{"formula": "cubic scandium(III) oxide", "sg": "Ia-3", "case": "Sr_Sc center (site 1 of 2), 1 in 16", "xc": "LDA", "remark": "doubtful: it includes the strain energy of another functional's geometry", "substitution energy [eV]": 5.06}